Simulation summary

crystal	space group	system	functional	result
BaSb	C2/m	-	PET-OMAD-S (machine-learned potential)	volume per atom 38 Å3/atom
SrMgPCl	P3m1	-	GGA-PBEsol	bulk modulus B 45 GPa
Si₅C	I4̄m2	+1.5% (001) biaxial strain	OFR2	volume per atom 17 Å3/atom
Ti₅Ir	Cmmm	-	PET-OMAD-S (machine-learned potential)	bulk modulus B 126 GPa